a-InZnO (In:Zn = 5:1), O atom (bonded to 4 In; 3.75 Å from the defect) at interstitial H (charge +1; as a hydroxyl; nearest metals In at 2.4 Å, In at 2.6 Å, Zn at 2.8 Å, In at 2.8 Å and In at 2.8 Å) / HSE06 on r2SCAN geometries (remark: such values missed their lab check; a learned potential made the glass; the sign means little, as η is near 1) / nuclear quadrupole coupling constant C_Q of ¹⁷O 1.99 MHz
thermal ALD of Mo on Mo(321) from MoCl5, then H2, doses: 10 Pa for 2 s then 100 Pa for 10 s, with 5 s purges / a mean-field microkinetic model on rev-vdW-DF2 (worse than guessing on published processes) (remark: this model missed its lab check; depends on steps whose barriers are unknown; every site acts as a step edge in the model; no growth of Mo; that may be false, as this functional puts deposition too far uphill) / net number of Mo atoms deposited per unit area per cycle at 400 °C 0.012 atoms/nm²